| formula | space group | system | functional | vacancy-induced change in total magnetic moment [μ_B] |
|---|---|---|---|---|
| Mn3InN | Pm-3m | neutral N vacancy | DFT-PBEsol | 0.01 |
| tetragonal HgCdTe2 | P-4m2 | neutral Cd vacancy | r2SCAN+rVV10 | 0.00 |